DFT results

a-In–Ga–Zn–O with cation ratio In:Ga:Zn = 4:2:3, 96 O atoms, defect-free, quenched sample 5
functional: r2SCAN
remark: not checked against measurements; a learned potential made the glass
site-to-site standard deviation of the initial-state oxygen 1s core-level shift: 0.40 eV
lowest O 1s binding energy relative to the mean over O atoms (initial state): -1.20 eV
most positive initial-state O 1s chemical shift from the average binding energy of these oxygen atoms: 1.41 eV